DFT results

r2SCAN run on baddeleyite-type HfO2, W–Ca defect pair (W_Hf–Ca_Hf), charge 0 finished: atoms-in-molecules (AIM) charge of one oxygen atom 1.2 Å from the defect's center = -1.17 e, atoms-in-molecules (AIM) charge of one oxygen atom 1.4 Å from the defect's center = -1.11 e, atoms-in-molecules (AIM) charge of one oxygen atom 2.4 Å from the defect's center = -1.17 e, atoms-in-molecules (AIM) charge of one oxygen atom 2.6 Å from the defect's center = -1.28 e, mean Bader charge per atom for 2 O atoms lying 2.7 Å from the defect center = -1.33 e, atoms-in-molecules (AIM) charge of one oxygen atom 3.1 Å from the defect's center = -1.30 e
r2SCAN on r2SCAN+rVV10 geometries run on α-cristobalite SiO2(101) slab with Si-H coverage of 4.9/nm², O atom (in C5H9O2; bonded to C, and to Si of the surface; accepting an H bond from O) of reacted acetylacetone (enol) (turned into C5H9O2 (with H from the slab, on Si)), coverage 0.61 per nm² (remark: other products may be lower) finished: initial-state Bader charge of O (no core hole) = -1.39 e, QTAIM charge of O in the presence of the core hole, including the hole's charge = -0.80 e, increase in the adsorbate's Bader electron population with the core hole (an overestimate of the charge transfer) = 0.15